Computed values

- hexagonal AgCuNb (P6₃/mmc): DFT (r2SCAN) lowest optical phonon at the zone centre (negative if imaginary) 83.87 cm⁻¹
- Ga5As4Sb (I-4m2): DFT (r2SCAN) (remark: doubtful) lowest optical phonon at the zone centre (negative if imaginary) 53.80 cm⁻¹
- orthorhombic AlLa₂Si₂ (Immm): HISS lowest optical phonon at the zone centre (negative if imaginary) 119.7 cm⁻¹
- tetragonal MoNi₂Ru₂ (I4mm), +4.5% shear strain between [001] and [110]: DFT (r2SCAN) lowest optical phonon at the zone centre (negative if imaginary) 108.4 cm⁻¹